Calculations on Zr₃Fe₈Ga (R3m) with r²SCAN yield a distance between nearest iron atoms of 2.45 Å, a closest Fe–Ga contact distance of 2.83 Å and a closest Zr–Fe contact distance of 2.83 Å.
With r2SCAN+rVV10, we obtain for HfNbSe₄ (C2/m) a closest Nb–Se contact distance of 2.61 Å and a closest Hf–Se contact distance of 2.65 Å.
With r2SCAN+rVV10, we obtain for AgGaPoSe (I2₁2₁2₁) a closest Ga–Se contact distance of 2.45 Å, a closest Ag–Se contact distance of 2.64 Å and a closest Ga–Po contact distance of 2.69 Å.
With r²SCAN, we obtain for Na₄HgPu₃S₈ (R3̄m) a closest Pu–S contact distance of 2.76 Å, a closest Hg–S contact distance of 2.80 Å and a closest Na–S contact distance of 2.91 Å.
With r²SCAN, we obtain for Fe2NiPt3 (Cmmm) a closest Fe–Pt contact distance of 2.63 Å and a closest Ni–Pt contact distance of 2.66 Å.
Calculations on Ti2CoIr2CuIn2 (P-4m2) with r²SCAN yield a closest Ti–Co contact distance of 2.68 Å, a closest Ti–Ir contact distance of 2.68 Å, a closest Cu–In contact distance of 2.71 Å and a closest Ir–In contact distance of 2.71 Å.
With r2SCAN+rVV10, we obtain for CsLaTe4 (P4/nbm) a distance between nearest tellurium atoms of 2.79 Å, a closest La–Te contact distance of 3.33 Å and a closest Cs–Te contact distance of 3.92 Å.
Calculations on FeSe₃O₉ (Cc) with r2SCAN+U yield a closest Se–O contact distance of 1.59 Å and a closest Fe–O contact distance of 2.06 Å.
With r2SCAN+rVV10, we obtain for LiScUSe4 (Imma) a closest Li–Se contact distance of 2.59 Å, a closest Sc–Se contact distance of 2.72 Å and a closest U–Se contact distance of 2.82 Å.
With r²SCAN, we obtain for La₃Pd₃Zn (Cmcm) a closest Pd–Zn contact distance of 2.66 Å, a distance between nearest palladium atoms of 2.89 Å and a closest La–Pd contact distance of 3.01 Å.
Calculations on Cs₆Au₂I₃Br (C2/m) with r2SCAN+rVV10 yield a closest Cs–Au contact distance of 3.62 Å, a closest Cs–Br contact distance of 3.62 Å and a closest Cs–I contact distance of 3.80 Å.
Calculations on La₂PtAl₆ (P3̄m1) with r²SCAN yield a closest Pt–Al contact distance of 2.55 Å and a closest La–Al contact distance of 3.16 Å.
With r²SCAN, we obtain for Ca₂Co₂Rh₃B₄ (Fmmm) a closest Co–B contact distance of 1.98 Å, a closest Rh–B contact distance of 2.16 Å and a closest Ca–B contact distance of 2.82 Å.
With r²SCAN, we obtain for Sr₅MgAg₂ (I4/mcm) a distance between nearest silver atoms of 2.97 Å, a closest Sr–Ag contact distance of 3.38 Å and a closest Sr–Mg contact distance of 3.71 Å.
Calculations on RbPuGe2Cl8 (P-1) with r2SCAN+U yield a closest Ge–Cl contact distance of 2.27 Å, a closest Pu–Cl contact distance of 2.68 Å and a closest Rb–Cl contact distance of 3.22 Å.
With r²SCAN, we obtain for Li₂CrZr₂S₆ (C2/m) a closest Cr–S contact distance of 2.43 Å, a closest Zr–S contact distance of 2.57 Å and a closest Li–S contact distance of 2.59 Å.
With r²SCAN, we obtain for Mg₃Ni₇As₄ (C2/m) a closest Ni–As contact distance of 2.31 Å, a closest Mg–Ni contact distance of 2.63 Å and a closest Mg–As contact distance of 2.75 Å.
Calculations on BaAg₂TiSe₃S (P1) with r2SCAN+rVV10 yield a closest Ti–S contact distance of 2.25 Å, a closest Ti–Se contact distance of 2.40 Å, a closest Ag–S contact distance of 2.47 Å, a closest Ag–Se contact distance of 2.58 Å and a closest Ba–S contact distance of 3.33 Å.
Calculations on Ca₃CuGe₂ (Pnma) with r²SCAN yield a closest Cu–Ge contact distance of 2.47 Å and a closest Ca–Cu contact distance of 2.95 Å.
Calculations on Tl₃Sc₂UTe₆ (C2/m) with r2SCAN+rVV10 yield a closest Sc–Te contact distance of 2.95 Å, a closest U–Te contact distance of 3.12 Å and a closest Tl–Te contact distance of 3.35 Å.
Calculations on La₂ZnInSe₅ (Cmc2₁) with r2SCAN+rVV10 yield a closest Zn–Se contact distance of 2.42 Å, a closest In–Se contact distance of 2.78 Å and a closest La–Se contact distance of 3.08 Å.
Calculations on Hf3VIn2C2 (P3m1) with r²SCAN yield a closest V–C contact distance of 2.12 Å, a closest Hf–C contact distance of 2.24 Å, a closest V–In contact distance of 2.96 Å and a closest Hf–In contact distance of 3.13 Å.
With r²SCAN, we obtain for MgGa12Al6 (R-3m) a distance between nearest gallium atoms of 2.65 Å, a closest Ga–Al contact distance of 2.68 Å and a closest Mg–Ga contact distance of 2.84 Å.
With r2SCAN+rVV10, we obtain for CsTlOs2O8 (P-1) a closest Os–O contact distance of 1.74 Å, a closest Tl–O contact distance of 2.68 Å and a closest Cs–O contact distance of 3.02 Å.